Computed values

1. a-HfO2 slab with 6.7 surface OH per nm², reaction O-H* + HfCpCl3 → O-HfCl3* + CpH (HfCpCl3 = trichloro(cyclopentadienyl)hafnium) at a full inhibitor layer of acetylacetone (enol) (bound by Hacac + OH* → C5H7O2* + H2O; 3.3 per nm²), 1.19 nm² cell: rev-vdW-DF2//r2SCAN+rVV10 (remark: not checked against measurements; a surface atom is drawn up, over an unknown barrier; one patch of a glass that a learned potential made) E(adsorbed products) − E(separated reactants) 0.44 eV, ΔEr for non-interacting reactants going to non-interacting products 0.86 eV
2. clean (100)-oriented TiN surface, reaction SiMe2(nOct)(NMe2) → SiMe2(nOct)* + NMe2* (SiMe2(nOct)(NMe2) = (dimethylamino)dimethyl(octyl)silane), 1.78 nm² cell: rev-vdW-DF2//r2SCAN+rVV10 (remark: not checked against measurements) reaction energy before product desorption, relative to the separated reactants, with the surface annealed -0.72 eV